First-principles data

r2SCAN+rVV10 shifted to the HSE06 gap predicts that KScGeSe3 (P2_1/m) has a calculated energy difference ΔE (absorption onset minus band gap) of 0.14 eV, a lowest photon energy with direct absorption coefficient α_dir ≥ 10 μm⁻¹ of 2.19 eV, a direct absorption coefficient at 589 nm of 6.1 per μm and an ideal solar cell efficiency for a 0.5 μm thick absorber with direct absorption only of 26.5 %.
r2SCAN+rVV10 shifted to the HSE06 gap predicts that YAgSn2Se4 (P2/m) has a calculated energy difference ΔE (absorption onset minus band gap) of 0.57 eV, a lowest photon energy with direct absorption coefficient α_dir ≥ 10 μm⁻¹ of 2.05 eV, a direct absorption coefficient at 589 nm of 16 per μm and an ideal solar cell efficiency for a 0.5 μm thick absorber with direct absorption only of 19.0 %.
r2SCAN+rVV10 shifted to the HSE06 gap gives NpPuO6 (P-1) a calculated energy difference ΔE (absorption onset minus band gap) of 0.13 eV, a lowest photon energy with direct absorption coefficient α_dir ≥ 10 μm⁻¹ of 2.54 eV, a direct absorption coefficient at 589 nm of 0.00 per μm and an ideal solar cell efficiency for a 0.5 μm thick absorber with direct absorption only of 8.2 %.
r2SCAN shifted to the HSE06 gap predicts that Rb4Au2O (I4/mmm) has a calculated energy difference ΔE (absorption onset minus band gap) of 0.10 eV, a lowest photon energy with direct absorption coefficient α_dir ≥ 10 μm⁻¹ of 2.57 eV, a direct absorption coefficient at 589 nm of 4.9 per μm and an ideal solar cell efficiency for a 0.5 μm thick absorber with direct absorption only of 28.2 %.